Calculated properties

When Ba₂Ru₂Cu₄P₅ (I4mm) is calculated with r²SCAN, the volume per atom is 18.3 Å³ per atom.